First-principles data

We ran rev-vdW-DF2 on the H<sub>2</sub> adsorbate on the Ru(10-15) slab with a pre-existing adlayer of 2.4 Cp rings/nm² (1.69 nm² surface supercell) (remark: the search may have missed a lower arrangement of the layer) and found that its shortest interfacial H–Ru bond, adsorbate H to surface Ru is 1.73 Å and its H–H bond length in the adsorbate is 0.94 Å.